Calculated properties

amorphous-phase Ga₂O₃, Ga atom (bonded to 4 O at 1.84 to 1.87 Å) (the higher in coupling of 2 such), defect-free, quenched sample 5
functional: LAK on r2SCAN geometries
remark: such values missed their lab check; a learned potential made the glass
C_Q (e²qQ/h) of ⁷¹Ga: 15.0 MHz

amorphous Ga-Zn mixed oxide with a molar Ga-to-Zn ratio of 5:1, Ga atom (bonded to 5 O; to 4 O without the defect; 2.72 Å from the defect) at interstitial H (charge -1; as a hydroxyl; nearest metals Ga at 2.3 Å, Ga at 2.4 Å, Ga at 2.6 Å, Ga at 2.7 Å and Zn at 3.1 Å)
functional: LAK on r2SCAN geometries
remark: such values missed their lab check; a learned potential made the glass; metals trap two of the electrons
C_Q (e²qQ/h) of ⁷¹Ga: -14.1 MHz

amorphous Ga-Zn mixed oxide with a molar Ga-to-Zn ratio of 1:1, Ga atom (bonded to 5 O; 3.38 Å from the defect) at an O vacancy holding one H (charge -1; as H on metal; the missing O was bonded to 2 Ga and 1 Zn; nearest metals Ga at 1.8 Å, Ga at 1.8 Å, Zn at 2.4 Å, Zn at 3.0 Å and Zn at 3.3 Å)
functional: HSE06 on r2SCAN geometries
remark: such values missed their lab check; a learned potential made the glass; metals trap two of the electrons
C_Q (e²qQ/h) of ⁷¹Ga: -21.5 MHz

amorphous indium gallium zinc oxide with an atomic ratio of In:Ga:Zn = 2:3:1, Ga atom (neighbours O at 1.84, 1.86, 1.87 and 1.94 Å; H at 1.89 Å; nearest metal In at 3.02 Å; 1.89 Å from the defect) at interstitial H (charge -1; as H on metal; nearest metals Ga at 1.9 Å, Ga at 2.0 Å, In at 2.0 Å, Zn at 2.6 Å and In at 3.3 Å)
functional: r2SCAN meta-GGA
remark: such values missed their lab check; a learned potential made the glass; usually not the lowest form at this charge
C_Q (e²qQ/h) of ⁷¹Ga: 10.7 MHz
η (EFG): 0.57

amorphous In-Ga oxide (In:Ga = 1:5), Ga atom (with a share of the trapped electrons; neighbours O at 1.92, 1.92 and 1.97 Å; nearest metal Ga at 2.50 Å; 1.87 Å from the defect) at an O vacancy (charge 0; the missing O was bonded to 4 Ga; nearest metals Ga at 1.9 Å, Ga at 1.9 Å, Ga at 2.4 Å, Ga at 2.8 Å and Ga at 3.1 Å)
functional: r2SCAN meta-GGA
remark: such values missed their lab check; a learned potential made the glass; includes a lasting rearrangement of the glass
C_Q (e²qQ/h) of ⁷¹Ga: -26.8 MHz
η (EFG): 0.79

amorphous Ga-Zn oxide (Ga:Zn = 2:1), Ga atom (bonded to 4 O; 3.94 Å from the defect) at interstitial H (charge +1; as a hydroxyl; nearest metals Ga at 2.3 Å, Zn at 2.5 Å, Zn at 2.5 Å, Ga at 2.9 Å and Ga at 3.1 Å)
functional: HSE06 on r2SCAN geometries
remark: such values missed their lab check; a learned potential made the glass
C_Q (e²qQ/h) of ⁷¹Ga: 11.5 MHz

amorphous In-Ga mixed oxide with a molar In-to-Ga ratio of 1:2, Ga atom (bonded to 4 O; 3.20 Å from the defect) at an O vacancy holding one H (charge +1; as H on metal; the missing O was bonded to 3 Ga; nearest metals Ga at 1.9 Å, Ga at 2.3 Å, Ga at 2.7 Å, Ga at 2.9 Å and Ga at 2.9 Å)
functional: r2SCAN meta-GGA
remark: such values missed their lab check; a learned potential made the glass
C_Q (e²qQ/h) of ⁷¹Ga: -20.1 MHz
η (EFG): 0.42

amorphous In-Ga mixed oxide with a molar In-to-Ga ratio of 3:1, Ga atom (bonded to 6 O at 1.87 to 2.17 Å), defect-free, quenched sample 5
functional: r2SCAN with semicore states
remark: such values missed their lab check; a learned potential made the glass
C_Q (e²qQ/h) of ⁷¹Ga: 14.3 MHz